When WMoAs₂Br₂ in No. 156 is calculated with r2SCAN+D3(BJ), the length of lattice vector a is 3.277 Å, the c is 13.18 Å, the ρ_calc is 7.983 g/cm^3, the mean NN distance is 2.565 Å and the average nearest-neighbor distance around As (CN = 3) is 2.550 Å.
We ran DFT-PBEsol on BaCrNiAs2 in I-4m2 and found that its length of lattice vector a is 3.917 Å, its c is 12.95 Å, its ρ_calc is 6.650 g/cm^3, its mean NN distance is 2.574 Å and its average nearest-neighbor distance around Cr (CN = 4) is 2.380 Å.